Al2NP (R3m), +2.4% biaxial strain in the (0001) plane, other dimensions held by PET-OMat-S+D3(BJ) (machine-learned potential) (remark: without LO-TO splitting) → top zone-centre optical mode 627 cm⁻¹
GeSc$_2$Te$_4$ (I$\bar{4}$m2) by PET-OMat-S (machine-learned potential) → softest optical mode frequency at q = 0 (negative if unstable) -50.17 cm⁻¹
TiMo2NbO8 (C2/m) by BLYP (remark: not the ground state; doubtful: it includes the strain energy of another functional's geometry) → formation energy -2.60 eV atom⁻¹
Y$_2$TaNbO$_8$ (C2) by PBE+rVV10L → electron effective mass m* 3.25 m_e
Hf$_2$Au$_3$In$_3$ (Amm2) by RPBE → formation energy -0.19 eV atom⁻¹
PbRu2SnO6 (P4/mmm) by SevenNet-0 (machine-learned potential) → softest optical mode frequency at q = 0 (negative if unstable) -188.6 cm⁻¹
WTi$_2$VS$_8$ (Cmm2) by r2SCAN meta-GGA → near-Fermi-level density of states (DOS, window half-width ≈ 0.4 eV) 0.602 states/eV per atom
ordered Si$_{0.5}$Ge$_{0.5}$ (P2$_1$/m), +1.2% biaxial strain in the (001) plane by Tersoff (force field) → strain energy 3.531 meV/atom, mean in-plane normal stress in the tension-positive convention 2.181 GPa